Computed values

monoclinic ordered AlP₀.₅As₀.₅ (space group No. 6) was studied in GGA-PBEsol, where its conduction-band effective mass equals 0.31 m0. Mg2CdZnO4 (space group P4/mmm) was studied in r2SCAN+rVV10, where its conduction-band effective mass equals 0.23 m0. Within GGA-PBE, tetragonal AlScLa₂O₆ (space group No. 123) is found to have a conduction-band effective mass of 0.68 m0. Within GGA-PBE, tetragonal NbTaK₂O₆ (space group No. 123) (+4.5% shear strain between [110] and [001]) (remark: doubtful) is found to have a conduction-band effective mass of 0.39 m0. rhombohedral GeSc₂Te₄ (space group No. 166) was studied in r2SCAN+rVV10, where its conduction-band effective mass equals 1.14 m0. monoclinic CuLi₂F₄ (space group No. 14) was studied in r2SCAN+D3(BJ) (remark: doubtful), where its conduction-band effective mass equals 6.40 m0. rhombohedral Al₃YO₆ (space group No. 146) (+2.4% uniaxial strain along [0001], other dimensions held) was studied in r²SCAN, where its conduction-band effective mass equals 0.45 m0. GeZnO2 (space group P3m1) was studied in GGA-PBE, where its conduction-band effective mass equals 0.34 m0. Within mBJ, rhombohedral AlInO₃ (space group No. 148) is found to have a conduction-band effective mass of 0.37 m0. cubic perovskite yttrium orthoaluminate (space group No. 221) was studied in WC, where its conduction-band effective mass equals 0.46 m0. Within GGA-PBE, tetragonal ordered Cd₀.₅Zn₀.₅Te (space group No. 115) (+0.8% uniaxial strain along [001]) is found to have a conduction-band effective mass of 0.06 m0. tetragonal Ga₄NPAs₂ (space group No. 82) (+2% biaxial strain in the (001) plane) was studied in GGA-PBEsol (remark: doubtful: the gap is so narrow that the bands may be inverted), where its conduction-band effective mass equals 0.04 m0.